Calculated properties

crystal  symmetry  system  method  remark  result
Cs3NbO4  Imm2  -  LDA  -  computed Eg 3.17 eV
In4GaP5  R-3m  -  MACE-MPA-0 (machine-learned potential)  without LO-TO splitting  highest Γ-point phonon frequency 250 cm^-1
AlGaO3  C2/c  keeping the ScGaO3 lattice  PBEsol  -  hole conductivity effective mass (directional harmonic mean) 2.648 m0
NaBeSb  P4/nmm  on the lattice of NaBeAs  PBEsol  -  hole conductivity effective mass (directional harmonic mean) 0.205 m0
MnCo4Pt  P2/m  +3% [100] uniaxial strain  r2SCAN  -  net magnetization 1.87 μ_B/atom
AgZn5  Cmmm  -  r2SCAN  -  incompressibility 93 GPa
SrPbH2O2ClBr  P3m1  -0.8% [11-20] uniaxial strain  HSE06+BSE  -  refractive index at 589 nm including excitonic effects 2.131
LuVNO  P4/mmm  -  LDA (VWN)  -  largest local magnetic moment (spin contribution) 2.013 Bohr magnetons
K2CdSiS4  I-42m  -  HSE06  -  computed Eg 2.55 eV
AgCuAu3Sn3  P3m1  -  PET-OMat-S (machine-learned potential)  -  minimum optical phonon frequency ω_min at the Γ point (imaginary modes negative) 41.06 cm^-1
TiTa2Fe3  P4/mmm  -  PBEsol  -  ΔHf -0.27 eV per atom
LiBa2O6I  Fm-3m  -  PBEsol  -  polycrystalline longitudinal sound velocity 4.924 km/s; transverse elastic wave velocity in the polycrystal 2.764 km/s; ΘD (elastic) 384.7 K
CoPt2In3  P-3m1  -  PET-OMat-S (machine-learned potential)  -  minimum optical phonon frequency ω_min at the Γ point (imaginary modes negative) 42.06 cm^-1
CdAg3  Pm-3m  -  r2SCAN  -  elastic constant C44 43.21 GPa; ν_VRH 0.369; polycrystalline longitudinal sound velocity 3.630 km/s; transverse elastic wave velocity in the polycrystal 1.652 km/s; ΘD (elastic) 211.6 K
K4AuI2Cl  P2/m  -  HSE06  -  mean atomic volume 40.7 Å3/atom
HfSe2  R-3m  -  r²SCAN+D3(BJ)  -  VRH shear modulus G 18.50 GPa; modulus of elasticity (Hill average) 47.01 GPa; elastic constant C11 124.6 GPa; elastic constant C12 25.09 GPa; elastic constant C13 8.66 GPa
Fe2YO  Imma  -1.5% uniaxial strain along [010]  r2SCAN  -  DOS near EF (about ±0.2 eV) 0.635 states/eV per atom; DOS spin polarization near EF 21.46 %; largest local magnetic moment (spin contribution) 2.182 Bohr magnetons
Ru4Al5Ge  Cmmm  -  PBEsol  -  mean atomic volume 13.5 Å3/atom
Ba6SnO8  Fm-3m  +1.5% biaxial strain in the (001) plane  EV93  -  computed Eg 1.85 eV
P2S2Se  R-3m  -  HSEsol  -  computed Eg 0.67 eV
NiCo2HfO6  R3  -  PBEsol  -  largest local magnetic moment (spin contribution) 1.436 Bohr magnetons
Ti4CuNi  P4/mmm  at 2 GPa  r2SCAN  -  volumetric strain -1.370 %
CaPdSb  P6_3/mmc  -  r2SCAN  -  ΔHf -0.95 eV per atom
BaOsF6  R-3m  -  PBEsol  -  elastic constant C11 76.08 GPa; elastic constant C12 46.81 GPa; elastic constant C13 39.28 GPa; elastic constant C33 94.75 GPa; elastic constant C44 6.41 GPa; largest local magnetic moment (spin contribution) 1.148 Bohr magnetons
Mg2Y2Rh4SnSi3  P-1  P-1 order with 42% unlike pairs  HSE06  doubtful: it includes the strain energy of another functional's geometry  ΔHf -0.97 eV per atom
Rb2AgBiBr6  Fm-3m  -  PBEsol  -  mean atomic volume 34.7 Å3/atom
Sc6PtS2  P-62m  -  PBEsol  -  elastic constant C33 128.7 GPa; elastic constant C44 64.44 GPa; ν_VRH 0.308; polycrystalline longitudinal sound velocity 5.249 km/s; transverse elastic wave velocity in the polycrystal 2.765 km/s; ΘD (elastic) 348.8 K
C5N4  R3c  at 1 gigapascals  rev-vdW-DF2  doubtful  hole conductivity effective mass (directional harmonic mean) 2.800 m0
La2AsBi  P4/mmm  -  MACE-MPA-0 (machine-learned potential)  -  mean atomic volume 33.4 Å3/atom
Fe2Co3Ni4  C2/m  -  PBEsol  -  ΔHf -0.02 eV per atom
CH4  I-43m  at 1 gigapascals  rVV10  doubtful  hole conductivity effective mass (directional harmonic mean) 1.591 m0
C4H4N8O2  P2_1/c  +2.4% axial strain along [001] at fixed cross-section  r²SCAN+D3(BJ)  doubtful  average electron effective mass 5.47 m0